Calculated properties

When a surface Si vacancy on Si/Zr-terminated ZrSi(001) (CrB structure) (ideal cut) is calculated with PBEsol (remark: not checked against measurements; may depend on the cell's size; this ideal face wouldn't be stable in equilibrium), the effective formation energy (against the bulk, stoichiometric crystal at 300 °C) is 1.71 eV.

We ran RPBE//rev-vdW-DF2 on the elementary step CH3C(CH2)CH2* + * → CH3C(CH)CH2* + H* on W(110) and found that its activation barrier from the adsorbed reactant is 0.43 eV.

When the gas-phase reaction Si(OMe)3(acac) → Si(OMe)2(acac) + OMe (acac: acetylacetonato) is calculated with ωB97M(2)//PBE0-D3(BJ) (remark: not checked against measurements), the bond dissociation enthalpy at 298 K is 302.5 kJ/mol.

When Ge_Si in β-silicon nitride [P63/m] (charge -1, spin 1/2, about Cs symmetry, nucleus: Si with 4 N at 1.71 to 1.74 Å, 5.88 Å from the atom with the most spin, mean of 2 alike) is calculated with DD-PBE0 on HSE06 geometries (remark: this charge is never the stable one; the isotropic part lacks core polarization), the isotropic ²⁹Si hyperfine coupling a is -13.9 MHz and the axial ²⁹Si hyperfine coupling b (A∥ = a + 2b) is -0.72 MHz.

When a shorted capacitor of tetragonal (P4mm) PbTiO3 (001) between SrO-ended SrRuO3(001) electrodes (13 cation planes thick, ending in TiO2, cubic perovskite SrRuO3 strained to fit the film, abrupt single-domain model, polarity named as it started) is calculated with RPBE on r2SCAN+rVV10 geometries (remark: not checked against measurements; the film lost most of its polarization as it relaxed; sensitive to spin), the out-of-plane electric field in the film (negative if it opposes the polarization) is -2.0 MV/cm.

When the reaction NH2* + butanal → N=C4H8* + H2O on AlN(0001) fully covered by NH2 and NH3 in a 3:1 ratio, one per top Al site (1.00 nm² cell) is calculated with rev-vdW-DF2//r2SCAN+rVV10 (remark: not checked against measurements; other bonds change too; the polar slab has an unscreened field), the reaction energy (from the separated reactants to the adsorbed products) is -0.07 eV, the reaction energy (from the separated reactants to the separated products) is 0.18 eV and the desorption energy of the gaseous product is 0.25 eV.

When diffusion of the pair of substitutional Ge and a vacancy on Si sites along the Σ7 (321)[-111] symmetric tilt grain boundary in diamond-cubic Si (charge 0) is calculated with r2SCAN (remark: not checked against measurements), the segregation energy from the same defect in bulk Si (negative if bound) is -3.05 eV.

When wurtzite-structure Al0.67Sc0.33N with 8.33% of its cation sites occupied by Ga ((0001) film at 0% biaxial strain, one quasi-random Al28Sc16Ga4N48 cell, uniform polarization reversal through the layered hexagonal structure) is calculated with r2SCAN+rVV10, the volume per cation site (at the transition state) is 20.89 Å³, the c/a ratio (at the transition state) is 1.385 and the calculated band gap (at the transition state) is 1.87 eV.

When the removal of HCHO from gaseous OCH2CF3 to leave CF3 (parent molecule: 2,2,2-trifluoroethoxyl radical) is calculated with r2SCAN-D4//ωB97X-D3(BJ) (remark: not checked against measurements), the bond dissociation energy at 0 K is 0.87 eV.

When solid Al2(NEt2)2H4 (molecular crystal, space group P21/c, 2 formula units per primitive cell) is calculated with r2SCAN+rVV10//rev-vdW-DF2 (remark: the same calculation in rev-vdW-DF2 missed its lab check on differences between like compounds; melting and decomposition are ignored; a very soft mode may overstate the entropy and pressure), the log10 of the vapor pressure in Pa (25 °C) is -0.1, the log10 of the vapor pressure in Pa (50 °C) is 1.1, the log10 of the vapor pressure in Pa (100 °C) is 3.1, the log10 of the vapor pressure in Pa (150 °C) is 4.5 and the sublimation temperature at a vapor pressure of 1 Torr is 347 K.

We ran r2SCAN+rVV10 on a shorted FeCAP made of (001)-oriented Pca21 ZrO2 and (100)-oriented, oxygen-terminated RuO2 electrodes (8 cation planes thick, rutile RuO2 strained to fit the film, abrupt single-domain model, polarization counted from cubic fluorite, polarity named as it started, at the interface that the polarization points toward) (remark: not checked against measurements; the film's middle turned into the tetragonal phase; an electrode reconstructed; the film reconstructed here) and found that its areal density of contacts from the film's Zr to the electrode's Ru is 13.8 per nm², its shortest length of contacts from the film's Zr to the electrode's Ru is 2.71 Å and its mean length of contacts from the film's Zr to the electrode's Ru is 3.27 Å.

When rock salt GaN with Mg on 4.17% of the cation sites and Nb on 2.08% of the cation sites (stress-free, one quasi-random Ga45Mg2NbN48 cell) is calculated with r2SCAN+rVV10, the mean Bader charge of Ga is 1.76 e, the mean Bader charge of Nb is 2.52 e, the mean Bader charge of Mg is 1.72 e and the mean Bader charge of N is -1.77 e.